First-principles data

When the (110) surface of Ca2PtPd in Fm-3m (7.3 Å film) is calculated with HSEsol, the work function Φ is 3.36 eV.
We ran PET-OMat-S (machine-learned potential) on Se$_{\mathrm{P}}$ (site 1 of 3) in trigonal AsIn$_{6}$N$_{2}$P$_{3}$ in P3m1, #156 (substitution level 1/9) and found that its energy of substitution is -0.61 eV.
When the (11-20) surface of VMo2CrN4 in P-6m2 (6.9 Å film) is calculated with LDA (remark: doubtful: it includes the strain energy of another functional's geometry), the surface energy per unit area is 3.24 J/m2.
We ran r²SCAN on a (1 0 0) slab of tetragonal C$_{2}$TaZr in P4/nmm, #129 (9.6 Å slab) and found that its surface energy per unit area is 3.33 J/m2.